Computed values

Within r2SCAN+rVV10, β-Si3N4(0001) with 6.0 OH and 6.0 NH per nm², after replacing 2.0 OH per nm² by Cl (1.50 nm² cell) (remark: from a provisional projection; the starting surface has a lower form) is found to have an average Cl–Si ICOHP of added Cl bonded to 1 Si of -7.43 eV and an average Cl–Si ICOBI of added Cl atoms coordinated to 1 Si of 0.84.

Within r2SCAN+rVV10, Si(110), each top Si atom capped by one H, after adsorption of 3.2 HCl nm⁻² (lateral cell area of 1.25 nm²) (remark: a rebuilt layer, which a real surface needn't reach; from a provisional projection) is found to have an average Cl–Si ICOHP of added Cl bonded to 1 Si of -7.13 eV and an average Cl–Si ICOBI of added Cl atoms coordinated to 1 Si of 0.89.

a rearranged form of amorphous SiO2 with OH, after adsorbing 1.4 HCl per nm² (1.45 nm² cell) was studied in r2SCAN+rVV10 (remark: a rebuilt layer, which a real surface needn't reach; from a provisional projection; one patch of a glass that a learned potential made), where its average Cl–Si ICOHP of added Cl bonded to 1 Si equals -8.22 eV and its average Cl–Si ICOBI of added Cl atoms coordinated to 1 Si equals 0.91.